Q: What does DD-PBE0 give for fluorine incorporated in place of oxygen in an amorphous Ga-Zn-O network (Ga-to-Zn ratio of 2 to 1) (at an O site originally bonded to Ga at 1.81 Å, Ga at 1.88 Å, Zn at 1.99 Å) (remark: a learned potential made the glass; not checked against measurements; one site in one model)?
A: The reaction energy for filling the oxygen vacancy with ½F2 (charge state 0 → +1, Fermi level at the CBM, negative if favorable) is -3.11 eV and the reaction energy for filling the oxygen vacancy with ½F2 (charge state +2 → +1, Fermi level at the CBM, negative if favorable) is -4.36 eV.

Q: What does DD-PBE0 give for the nitrogen-on-oxygen substitutional defect in amorphous indium-gallium-zinc oxide (In:Ga:Zn molar ratio of 1:1:4) (at an O site originally bonded to Zn at 1.99 Å, Zn at 2.03 Å, Zn at 2.04 Å, Zn at 2.09 Å) (remark: a learned potential made the glass; not checked against measurements, and a related check on crystals missed; one site in one model)?
A: The reaction energy for filling the oxygen vacancy with ½N2 (charge state 0 → -1, Fermi level at the CBM, negative if favorable) is -0.67 eV and the reaction energy for filling the oxygen vacancy with ½N2 (charge state +2 → -1, Fermi level at the CBM, negative if favorable) is -1.70 eV.

Task: estimate the r2SCAN result for the fluorine-on-oxygen substitutional defect in amorphous indium-gallium-zinc oxide (In:Ga:Zn molar ratio of 1:2:1) (mean over sites) (remark: a learned potential made the glass; not checked against measurements; the sites that gave a value needn't be typical).
Answer: reaction energy for filling the oxygen vacancy with ½F2 (charge state 0 → +1, Fermi level at the CBM, negative if favorable) -4.72 eV and reaction energy for filling the oxygen vacancy with ½F2 (charge state +2 → +1, Fermi level at the CBM, negative if favorable) -4.64 eV

Task: estimate the HSE06 (relaxed in HSE06) result for nitrogen incorporated in place of oxygen in an amorphous In-Ga-O network (In-to-Ga ratio of 3 to 1) (at an O site originally bonded to Ga at 1.93 Å, Ga at 1.93 Å, In at 2.13 Å) (remark: a learned potential made the glass; not checked against measurements, and a related check on crystals missed; one site in one model).
Answer: reaction energy for filling the oxygen vacancy with ½N2 (charge state 0 → -1, Fermi level at the CBM, negative if favorable) 0.75 eV and reaction energy for filling the oxygen vacancy with ½N2 (charge state +2 → -1, Fermi level at the CBM, negative if favorable) 1.73 eV

Task: estimate the HSE06 (relaxed in HSE06) result for F_O in low-density a-InGaZnO4 (4.75 g/cm³) (at an O site originally bonded to Ga at 1.83 Å, Zn at 2.00 Å, In at 2.06 Å) (remark: a learned potential made the glass; not checked against measurements; one site in one model).
Answer: reaction energy for filling the oxygen vacancy with ½F2 (charge state 0 → +1, Fermi level at the CBM, negative if favorable) -3.95 eV and reaction energy for filling the oxygen vacancy with ½F2 (charge state +2 → +1, Fermi level at the CBM, negative if favorable) -4.81 eV

Q: What does HSE06 (relaxed in HSE06) give for F on O's site in amorphous In-Ga oxide (In:Ga = 1:2) (at an O site originally bonded to Ga at 1.89 Å, Ga at 2.10 Å, In at 2.21 Å, In at 2.24 Å) (remark: a learned potential made the glass; not checked against measurements; one site in one model)?
A: The reaction energy for filling the oxygen vacancy with ½F2 (charge state 0 → +1, Fermi level at the CBM, negative if favorable) is -4.60 eV and the reaction energy for filling the oxygen vacancy with ½F2 (charge state +2 → +1, Fermi level at the CBM, negative if favorable) is -4.32 eV.

Q: What does r2SCAN give for the chlorine-on-oxygen substitutional defect in amorphous indium-gallium-zinc oxide (In:Ga:Zn molar ratio of 2:3:1) (at an O site originally bonded to Ga at 1.86 Å, Zn at 2.05 Å, In at 2.10 Å, In at 2.30 Å) (remark: a learned potential made the glass; not checked against measurements; one site in one model)?
A: The reaction energy for filling the oxygen vacancy with ½Cl2 (charge state 0 → +1, Fermi level at the CBM, negative if favorable) is -1.17 eV and the reaction energy for filling the oxygen vacancy with ½Cl2 (charge state +2 → +1, Fermi level at the CBM, negative if favorable) is -0.08 eV.

Q: What does HISS give for chlorine incorporated in place of oxygen in an amorphous Ga-Zn-O network (Ga-to-Zn ratio of 5 to 1) (at an O site originally bonded to Ga at 1.84 Å, Ga at 1.92 Å, Ga at 1.96 Å) (remark: a learned potential made the glass; not checked against measurements; one site in one model)?
A: The reaction energy for filling the oxygen vacancy with ½Cl2 (charge state 0 → +1, Fermi level at the CBM, negative if favorable) is -1.25 eV and the reaction energy for filling the oxygen vacancy with ½Cl2 (charge state +2 → +1, Fermi level at the CBM, negative if favorable) is -2.23 eV.

Q: What does HSE06 give for F on O's site in amorphous In-Ga-Zn oxide (In:Ga:Zn = 2:1:2) (at an O site originally bonded to Ga at 1.80 Å, Zn at 1.96 Å, In at 2.10 Å) (remark: a learned potential made the glass; not checked against measurements; one site in one model)?
A: The reaction energy for filling the oxygen vacancy with ½F2 (charge state 0 → +1, Fermi level at the CBM, negative if favorable) is -3.80 eV and the reaction energy for filling the oxygen vacancy with ½F2 (charge state +2 → +1, Fermi level at the CBM, negative if favorable) is -4.27 eV.

Q: What does HSE06 (relaxed in HSE06) give for the nitrogen-on-oxygen substitutional defect in amorphous indium-gallium-zinc oxide (In:Ga:Zn molar ratio of 1:4:1) (at an O site originally bonded to Zn at 1.96 Å, Zn at 1.98 Å, Ga at 2.02 Å, In at 2.17 Å) (remark: a learned potential made the glass; not checked against measurements, and a related check on crystals missed; one site in one model)?
A: The reaction energy for filling the oxygen vacancy with ½N2 (charge state 0 → -1, Fermi level at the CBM, negative if favorable) is -0.29 eV and the reaction energy for filling the oxygen vacancy with ½N2 (charge state +2 → -1, Fermi level at the CBM, negative if favorable) is -0.70 eV.

Task: estimate the HSE06 (relaxed in HSE06) result for N on O's site in amorphous In-Ga-Zn oxide (In:Ga:Zn = 5:1:6) (at an O site originally bonded to Zn at 2.02 Å, In at 2.14 Å, Zn at 2.24 Å, In at 2.36 Å) (remark: a learned potential made the glass; not checked against measurements, and a related check on crystals missed; one site in one model).
Answer: reaction energy for filling the oxygen vacancy with ½N2 (charge state 0 → -1, Fermi level at the CBM, negative if favorable) 1.29 eV and reaction energy for filling the oxygen vacancy with ½N2 (charge state +2 → -1, Fermi level at the CBM, negative if favorable) 1.44 eV

Q: What does HISS give for N on O's site in amorphous In-Ga-Zn oxide (In:Ga:Zn = 4:1:1) (at an O site originally bonded to Ga at 1.85 Å, Ga at 1.87 Å, In at 2.13 Å) (remark: a learned potential made the glass; not checked against measurements, and a related check on crystals missed; one site in one model)?
A: The reaction energy for filling the oxygen vacancy with ½N2 (charge state 0 → -1, Fermi level at the CBM, negative if favorable) is 0.11 eV and the reaction energy for filling the oxygen vacancy with ½N2 (charge state +2 → -1, Fermi level at the CBM, negative if favorable) is 0.18 eV.

Q: What does HSE06 (relaxed in HSE06) give for Cl on O's site in amorphous Ga-Zn oxide (Ga:Zn = 1:1) (at an O site originally bonded to Ga at 1.84 Å, Ga at 1.89 Å, Zn at 1.91 Å) (remark: a learned potential made the glass; not checked against measurements; one site in one model)?
A: The reaction energy for filling the oxygen vacancy with ½Cl2 (charge state 0 → +1, Fermi level at the CBM, negative if favorable) is -1.16 eV and the reaction energy for filling the oxygen vacancy with ½Cl2 (charge state +2 → +1, Fermi level at the CBM, negative if favorable) is -2.63 eV.

Q: What does r2SCAN give for nitrogen incorporated in place of oxygen in an amorphous Ga-Zn-O network (Ga-to-Zn ratio of 1 to 5) (at an O site originally bonded to Ga at 1.82 Å, Zn at 1.96 Å, Zn at 2.02 Å, Zn at 2.38 Å) (remark: a learned potential made the glass; not checked against measurements, and a related check on crystals missed; one site in one model)?
A: The reaction energy for filling the oxygen vacancy with ½N2 (charge state 0 → -1, Fermi level at the CBM, negative if favorable) is 0.18 eV and the reaction energy for filling the oxygen vacancy with ½N2 (charge state +2 → -1, Fermi level at the CBM, negative if favorable) is -0.81 eV.

Task: estimate the HISS result for fluorine incorporated in place of oxygen in an amorphous In-Zn-O network (In-to-Zn ratio of 1 to 5) (mean over sites) (remark: a learned potential made the glass; not checked against measurements; the sites that gave a value needn't be typical).
Answer: reaction energy for filling the oxygen vacancy with ½F2 (charge state 0 → +1, Fermi level at the CBM, negative if favorable) -4.76 eV and reaction energy for filling the oxygen vacancy with ½F2 (charge state +2 → +1, Fermi level at the CBM, negative if favorable) -4.90 eV

Task: estimate the r2SCAN result for N on O's site in amorphous In-Ga-Zn oxide (In:Ga:Zn = 2:1:3) (at an O site originally bonded to Zn at 1.89 Å, In at 2.05 Å, In at 2.12 Å) (remark: a learned potential made the glass; not checked against measurements, and a related check on crystals missed; one site in one model).
Answer: reaction energy for filling the oxygen vacancy with ½N2 (charge state 0 → -1, Fermi level at the CBM, negative if favorable) 1.51 eV and reaction energy for filling the oxygen vacancy with ½N2 (charge state +2 → -1, Fermi level at the CBM, negative if favorable) 2.18 eV

Q: What does r2SCAN give for fluorine incorporated in place of oxygen in an amorphous In-Zn-O network (In-to-Zn ratio of 1 to 2) (at an O site originally bonded to Zn at 1.99 Å, In at 2.17 Å, In at 2.19 Å, In at 2.35 Å) (remark: a learned potential made the glass; not checked against measurements; one site in one model)?
A: The reaction energy for filling the oxygen vacancy with ½F2 (charge state 0 → +1, Fermi level at the CBM, negative if favorable) is -5.80 eV and the reaction energy for filling the oxygen vacancy with ½F2 (charge state +2 → +1, Fermi level at the CBM, negative if favorable) is -4.39 eV.

Q: What does HSE06 (relaxed in HSE06) give for the O-site N dopant in a-Ga2O3 (mean over sites) (remark: a learned potential made the glass; not checked against measurements, and a related check on crystals missed)?
A: The reaction energy for filling the oxygen vacancy with ½N2 (charge state 0 → -1, Fermi level at the CBM, negative if favorable) is -0.80 eV and the reaction energy for filling the oxygen vacancy with ½N2 (charge state +2 → -1, Fermi level at the CBM, negative if favorable) is -2.48 eV.

Task: estimate the HSE06 result for the fluorine-on-oxygen substitutional defect in amorphous indium-gallium-zinc oxide (In:Ga:Zn molar ratio of 3:2:1) (at an O site originally bonded to Ga at 1.91 Å, In at 2.17 Å, In at 2.21 Å, Zn at 2.24 Å) (remark: a learned potential made the glass; not checked against measurements; one site in one model).
Answer: reaction energy for filling the oxygen vacancy with ½F2 (charge state 0 → +1, Fermi level at the CBM, negative if favorable) -4.89 eV and reaction energy for filling the oxygen vacancy with ½F2 (charge state +2 → +1, Fermi level at the CBM, negative if favorable) -4.05 eV

Task: estimate the DD-PBE0 result for chlorine incorporated in place of oxygen in an amorphous In-Ga-O network (In-to-Ga ratio of 2 to 1) (at an O site originally bonded to Ga at 1.85 Å, In at 2.17 Å, In at 2.18 Å, Ga at 2.23 Å) (remark: a learned potential made the glass; not checked against measurements; one site in one model).
Answer: reaction energy for filling the oxygen vacancy with ½Cl2 (charge state 0 → +1, Fermi level at the CBM, negative if favorable) -1.48 eV and reaction energy for filling the oxygen vacancy with ½Cl2 (charge state +2 → +1, Fermi level at the CBM, negative if favorable) -1.48 eV

Task: estimate the HISS result for the chlorine-on-oxygen substitutional defect in amorphous indium-gallium-zinc oxide (In:Ga:Zn molar ratio of 1:3:6) (at an O site originally bonded to Ga at 1.83 Å, Zn at 2.04 Å, In at 2.13 Å) (remark: a learned potential made the glass; not checked against measurements; one site in one model).
Answer: reaction energy for filling the oxygen vacancy with ½Cl2 (charge state 0 → +1, Fermi level at the CBM, negative if favorable) -2.63 eV and reaction energy for filling the oxygen vacancy with ½Cl2 (charge state +2 → +1, Fermi level at the CBM, negative if favorable) -2.95 eV

Task: estimate the HSE06 (relaxed in HSE06) result for the fluorine-on-oxygen substitutional defect in amorphous indium-gallium-zinc oxide (In:Ga:Zn molar ratio of 3:1:1) (at an O site originally bonded to Ga at 1.87 Å, In at 2.18 Å, In at 2.25 Å, In at 2.30 Å) (remark: a learned potential made the glass; not checked against measurements; one site in one model).
Answer: reaction energy for filling the oxygen vacancy with ½F2 (charge state 0 → +1, Fermi level at the CBM, negative if favorable) -4.36 eV and reaction energy for filling the oxygen vacancy with ½F2 (charge state +2 → +1, Fermi level at the CBM, negative if favorable) -4.63 eV

Q: What does DD-PBE0 give for fluorine incorporated in place of oxygen in an amorphous In-Ga-O network (In-to-Ga ratio of 1 to 1) (at an O site originally bonded to Ga at 1.85 Å, Ga at 1.88 Å, Ga at 2.04 Å) (remark: a learned potential made the glass; not checked against measurements; one site in one model; includes a lasting rearrangement of the glass)?
A: The reaction energy for filling the oxygen vacancy with ½F2 (charge state 0 → +1, Fermi level at the CBM, negative if favorable) is -4.40 eV and the reaction energy for filling the oxygen vacancy with ½F2 (charge state +2 → +1, Fermi level at the CBM, negative if favorable) is -4.97 eV.

Task: estimate the r2SCAN result for fluorine incorporated in place of oxygen in an amorphous Ga-Zn-O network (Ga-to-Zn ratio of 1 to 2) (at an O site originally bonded to Ga at 1.82 Å, Zn at 1.92 Å, Zn at 1.99 Å) (remark: a learned potential made the glass; not checked against measurements; one site in one model).
Answer: reaction energy for filling the oxygen vacancy with ½F2 (charge state 0 → +1, Fermi level at the CBM, negative if favorable) -4.80 eV and reaction energy for filling the oxygen vacancy with ½F2 (charge state +2 → +1, Fermi level at the CBM, negative if favorable) -5.53 eV

Q: What does HSE06 (relaxed in HSE06) give for the nitrogen-on-oxygen substitutional defect in amorphous indium-gallium-zinc oxide (In:Ga:Zn molar ratio of 4:2:3) (at an O site originally bonded to Ga at 1.82 Å, Zn at 1.97 Å, Zn at 2.02 Å, In at 2.26 Å) (remark: a learned potential made the glass; not checked against measurements, and a related check on crystals missed; one site in one model)?
A: The reaction energy for filling the oxygen vacancy with ½N2 (charge state 0 → -1, Fermi level at the CBM, negative if favorable) is 0.48 eV and the reaction energy for filling the oxygen vacancy with ½N2 (charge state +2 → -1, Fermi level at the CBM, negative if favorable) is 0.82 eV.

Task: estimate the HSE06 result for F on O's site in amorphous In-Ga-Zn oxide (In:Ga:Zn = 3:1:2) (at an O site originally bonded to In at 2.08 Å, In at 2.16 Å, In at 2.20 Å, In at 2.28 Å) (remark: a learned potential made the glass; not checked against measurements; one site in one model).
Answer: reaction energy for filling the oxygen vacancy with ½F2 (charge state 0 → +1, Fermi level at the CBM, negative if favorable) -3.97 eV and reaction energy for filling the oxygen vacancy with ½F2 (charge state +2 → +1, Fermi level at the CBM, negative if favorable) -4.65 eV

Q: What does HISS give for chlorine incorporated in place of oxygen in an amorphous In-Zn-O network (In-to-Zn ratio of 2 to 1) (at an O site originally bonded to In at 2.11 Å, In at 2.14 Å, In at 2.16 Å, Zn at 2.39 Å) (remark: a learned potential made the glass; not checked against measurements; one site in one model)?
A: The reaction energy for filling the oxygen vacancy with ½Cl2 (charge state 0 → +1, Fermi level at the CBM, negative if favorable) is -2.40 eV and the reaction energy for filling the oxygen vacancy with ½Cl2 (charge state +2 → +1, Fermi level at the CBM, negative if favorable) is -0.82 eV.

Task: estimate the r2SCAN result for the fluorine-on-oxygen substitutional defect in amorphous indium-gallium-zinc oxide (In:Ga:Zn molar ratio of 1:1:2) (at an O site originally bonded to Zn at 1.93 Å, Zn at 2.01 Å, In at 2.08 Å, Zn at 2.11 Å) (remark: a learned potential made the glass; not checked against measurements; one site in one model).
Answer: reaction energy for filling the oxygen vacancy with ½F2 (charge state 0 → +1, Fermi level at the CBM, negative if favorable) -4.07 eV and reaction energy for filling the oxygen vacancy with ½F2 (charge state +2 → +1, Fermi level at the CBM, negative if favorable) -4.27 eV

Task: estimate the r2SCAN result for N on O's site in amorphous In-Ga-Zn oxide (In:Ga:Zn = 2:1:1) (at an O site originally bonded to Ga at 1.83 Å, Ga at 1.84 Å, Zn at 2.03 Å) (remark: a learned potential made the glass; not checked against measurements, and a related check on crystals missed; one site in one model).
Answer: reaction energy for filling the oxygen vacancy with ½N2 (charge state 0 → -1, Fermi level at the CBM, negative if favorable) 0.36 eV and reaction energy for filling the oxygen vacancy with ½N2 (charge state +2 → -1, Fermi level at the CBM, negative if favorable) 1.53 eV

Q: What does HSE06 (relaxed in HSE06) give for fluorine incorporated in place of oxygen in an amorphous In-Zn-O network (In-to-Zn ratio of 1 to 3) (at an O site originally bonded to Zn at 1.95 Å, Zn at 1.98 Å, Zn at 2.01 Å, In at 2.22 Å) (remark: a learned potential made the glass; not checked against measurements; one site in one model)?
A: The reaction energy for filling the oxygen vacancy with ½F2 (charge state 0 → +1, Fermi level at the CBM, negative if favorable) is -4.41 eV.